{"formula": "Ca2CoWO6", "sg": "P21/c", "xc": "r2SCAN+U", "mean linear thermal expansion at 300 K [ppm/K]": 9.6, "mean linear thermal expansion from 300 to 1000 K [ppm/K]": 10.9, "fully quasi harmonic thermal expansion at 300 K [ppm/K]": 10.0, "mean Gruneisen parameter at 300 K": 1.56, "thermal pressure at 300 K [MPa/K]": 4.3, "zero point swelling [% of volume]": 0.76}
{"formula": "Mo2CoB2", "sg": "Immm, #71", "xc": "r2SCAN", "mean linear thermal expansion at 300 K [ppm/K]": 5.8, "mean linear thermal expansion from 300 to 1000 K [ppm/K]": 7.0, "fully quasi harmonic thermal expansion at 300 K [ppm/K]": 6.0, "electrons part of thermal expansion [ppm/K]": 0.1, "mean Gruneisen parameter at 300 K": 1.73, "thermal pressure at 300 K [MPa/K]": 5.6}
{"formula": "CoNb3S6", "sg": "P6_322, #182", "xc": "r2SCAN", "mean linear thermal expansion at 300 K [ppm/K]": 9.3, "mean linear thermal expansion from 300 to 1000 K [ppm/K]": 10.1, "fully quasi harmonic thermal expansion at 300 K [ppm/K]": 9.6, "mean Gruneisen parameter at 300 K": 1.08, "thermal pressure at 300 K [MPa/K]": 2.2, "zero point swelling [% of volume]": 0.53}
{"formula": "Sr2Zr7O16", "sg": "R-3, #148", "xc": "r2SCAN", "mean linear thermal expansion at 300 K [ppm/K]": 7.4, "mean linear thermal expansion from 300 to 1000 K [ppm/K]": 8.6, "fully quasi harmonic thermal expansion at 300 K [ppm/K]": 7.7, "mean Gruneisen parameter at 300 K": 1.62, "thermal pressure at 300 K [MPa/K]": 4.1, "zero point swelling [% of volume]": 0.65}